Simulation summary

| formula | symmetry | case | functional | remark | energy of substitution [eV] |
|---|---|---|---|---|---|
| ZnRh₅Sc₂B₂ | P4/mbm, no. 127 | N atom occupying a B lattice site (NB), 1 out of 8 | HSE06 | - | 3.06 |
| Na₂KPO₃S | Cm, no. 8 | Se atom occupying a S lattice site (SeS), 1 out of 4 | HSE06 | - | 0.39 |
| Sn₁₂SrNa₁₀ | I4̄3m, no. 217 | In atom occupying a Sn lattice site (InSn), 1 out of 24 | PET-MAD-S 1.6 (machine-learned potential) | - | 0.31 |
| Sn₅Ge₇ | P3, no. 143 | Bi atom occupying a Sn lattice site (BiSn) (next to 1 Ge and 3 Sn), 1 out of 15 | PBEsol | - | 0.54 |
| Ga4Al3As7 | Imm2 | P substituting for As (site 4 of 7), 1 in 14 | MACE-MPA-0 (machine-learned potential) | - | -0.15 |
| Ni₂ZrSi₂ | I4/mmm, no. 139 | Hf atom occupying a Zr lattice site (HfZr), 1 out of 5 | PBEsol | - | 0.35 |
| Cs3RbCu2As2 | Pm | K substituting for Rb, 1 in 4 | r2SCAN | - | 0.00 |
| cubic perovskite NbBaO₃ | Pm3̄m, no. 221 | Rb atom occupying a Ba lattice site (RbBa), 1 out of 8 | r²SCAN+D3(BJ)-ATM+SOC | doubtful: it includes the strain energy of another functional's geometry | 1.30 |
| MnY₂Se₄ | I4₁/amd, no. 141 | In atom occupying a Mn lattice site (InMn), 1 out of 4 | r2SCAN | - | 1.01 |
| Co2NiAg | P4/mmm | Fe substituting for Ni, 1 in 8 | r2SCAN | - | -0.30 |
| Ga₂Rh₂Y | Cmme, no. 67 | In atom occupying a Ga lattice site (InGa) (4-fold site), 1 out of 12 | r2SCAN | - | 0.61 |
| Sn₃NiSr | I4mm, no. 107 | Ca atom occupying a Sr lattice site (CaSr), 1 out of 5 | HSE06 | - | 0.38 |